Simulation summary

compound	symmetry	system	theory	remark	photon energy of vertical emission on electron capture at charge +1, if radiative [eV]	vertical optical ionization energy, hole to the valence band, initial charge state +1 [eV]
α-Al₂O₃	R3̄c	Cu-on-Al substitution (CuAl), N↑ − N↓ equivalent to 1 μB at q = +1 and 2 μB at q = 0	HISS	such values missed their lab check	7.87	1.58